Calculated properties

At the r2SCAN level, the (110) surface of YHf4Ru5 (P4/mmm) (4.6 Å film) shows a near-Fermi-level density of states (DOS, window half-width ≈ 0.2 eV) of 0.855 states/eV per atom.
According to r2SCAN, the (001) surface of scheelite RbReO4 (9.7 Å film) has a calculated minimum vertical band gap of 4.775 eV.
At the PBEsol level, SnBiSe3 (P2_1/m) shows a lowest Γ-point phonon frequency excluding acoustic modes (imaginary reported as negative) of 34.53 cm^-1.
According to HSE06, a neutral copper vacancy defect (Vac_{Cu}) (site 1 of 2) in La4Cu3S4O4 (Fmm2) (30-atom cell) has a near-Fermi-level density of states (DOS, window half-width ≈ 0.4 eV) of 0.328 states/eV per atom.
According to PBEsol+DMFT, Hf4MoIr3 (Fmmm) has a calculated band gap E_g of 0.0 eV.
At the SevenNet-l3i5 (machine-learned potential) level, YLuW2N6 (C2/c) shows a shear sound speed (polycrystalline) of 2.218 km s⁻¹ and an elastic Debye temperature θ_D of 295.8 K.
At the SevenNet-l3i5+D3(BJ) (machine-learned potential) level, Ba3PbO4 (Amm2) shows an enthalpy of formation of -2.3 eV atom⁻¹.
According to PBEsol, gallium at the gold position (Ga_{Au}) (4-fold site) in La2IrAu3Al4 (C222) (1 in 9) (remark: doubtful: the average over energy may be far from the value at the Fermi level itself, and can even change the other way) has a near-Fermi-level density of states (DOS, window half-width ≈ 0.4 eV) of 0.567 states/eV per atom.
At the r2SCAN+D3(BJ) level, tungsten at the niobium position (W_{Nb}) in Cu3Nb2O8 (P-1) (1 in 4) (remark: not the ground state) shows a total magnetization of the cell of 5 Bohr magnetons and a largest on-site spin moment of 0.665 Bohr magnetons.
At the LDA level, a neutral H interstitial in Ga5AlSb6 (Pmm2) (24-atom cell) shows a calculated energy separation between the highest filled and lowest empty states of 0.000 eV.
At the HSE12s level, the (100) surface of alpha-TiPd (9.1 Å film) shows a near-Fermi-level density of states (DOS, window half-width ≈ 0.2 eV) of 0.820 states/eV per atom.
According to LDA, germanium at the antimony position (Ge_{Sb}) in SbSeCl (R-3m) (1 in 8) has a calculated max. energy gap near E_F of 0.440 eV and a calculated energy separation between the highest filled and lowest empty states of 0.000 eV.
According to LDA, SiBiTe3 (P-31m) has a compression modulus of 27 GPa.
According to HSE12s, the (010) surface of Sr2Zn3O5 (Immm) (6.3 Å film) has a calculated band gap E_g of 2.9 eV.
At the HSE06 level, Sn4Ge4SeSTe6 (P-1) (remark: doubtful: the cell and its end members may not have kept one structure) shows an energy relative to the composition-weighted average of Sn2Ge2SeTe3 and Sn2Ge2STe3 in their C2/m forms of 0.315 meV per atom.
At the PBEsol level, Cu2InSe2S (Cc) shows a lowest Γ-point phonon frequency excluding acoustic modes (imaginary reported as negative) of 50.60 cm^-1.
At the r2SCAN level, ZrSeS (Imma) shows a G_VRH of 27.67 GPa, a polycrystalline Young's modulus (Hill) of 68.11 GPa, an energy relative to the composition-weighted average of ZrS2 and ZrSe2 in their Fd-3m forms of 1.293 meV per atom, a Poisson's ratio from the Hill-averaged bulk and shear moduli of 0.231, a v_L (polycrystal) of 4.220 km s⁻¹ and a shear sound speed (polycrystalline) of 2.497 km s⁻¹.
According to PBEsol, the (010) surface of Cd3O2S (Cc) (17.0 Å film) has an E_vac − E_CBM of 5.5 eV.
At the r2SCAN+rVV10 level, SnW3Se8 (P-3m1) shows a mean atomic volume of 23 Å^3/atom.
At the PBEsol level, SrAg2Zn (R3m) shows an enthalpy of formation of -0.2 eV atom⁻¹.
At the r2SCAN level, BaYAgSe3 (Cmcm) shows an enthalpy of formation of -1.8 eV atom⁻¹.
According to r2SCAN, PtAuAl2 (P2_1/c) has an enthalpy of formation of -0.7 eV atom⁻¹.
At the HSE06 level, the (111) surface of Cs2ThCl6 (Fm-3m) (18.5 Å film) shows a calculated band gap E_g of 6.7 eV.
According to LDA, Hf substituting for Ga (site 2 of 2) in γ-GaSe (R3m) (1 in 14) (remark: doubtful: the moment doesn't fit the electron count, so bands are partly filled on this k-mesh) has a total magnetization of the cell of 0.862 Bohr magnetons and a largest on-site spin moment of 0.288 Bohr magnetons.
According to HSE06, the (100) surface of HfFeNiSi2 (I-4m2) (5.5 Å film) (remark: doubtful) has a WF of 4.6 eV.
At the HSE06 level, bismuth at the germanium position (Bi_{Ge}) (9-fold site) in ScNi6Ge4 (P-6m2) (1 in 12) (remark: doubtful: the average over energy may be far from the value at the Fermi level itself, and can even change the other way) shows a near-Fermi-level density of states (DOS, window half-width ≈ 0.4 eV) of 0.392 states/eV per atom.
According to PET-OMat-S (machine-learned potential), Ca3Ag2Zn (Cmmm) has a compression modulus of 34 GPa.
At the r2SCAN+rVV10 level, nickel at the gold position (Ni_{Au}) (site 3 of 3) in Pd2Au5Zn (Pbam) (1 in 20) shows a near-Fermi-level density of states (DOS, window half-width ≈ 0.4 eV) of 0.357 states/eV per atom.
According to r2SCAN, carbon at the nitrogen position (C_{N}) (site 6 of 7) in Hf2Ti2Cr3N7 (R3m) (14.3% C) (remark: doubtful) has a lattice parameter a of 3.090 angstrom, a c lattice constant of 50.62 angstrom, a mean dopant-site bond length (CN = 6) of 2.098 angstrom and a change in cell volume per atom of 1.102 %.
At the HSE06 level, gallium at the tungsten position (Ga_{W}) in WMoS2Se2 (Pmn2_1) (1 in 4) (remark: doubtful: it includes the strain energy of another functional's geometry) shows a ΔE_sub of 4.6 eV.
At the r2SCAN level, a (001) film of Ba4PbAt4 (about 11 Å thick (on the ordered crystal's own axes), with I for the outermost At) shows an E_vac − E_CBM of 2.6 eV.
According to PET-OMAD-S+D3(BJ) (machine-learned potential), CsSrBiBr6 (P312) (remark: doubtful: it relaxed to a cell whose proportions differ from the given one's by over 8%; without LO-TO splitting) has a highest optical phonon frequency at Γ of 165 cm^-1.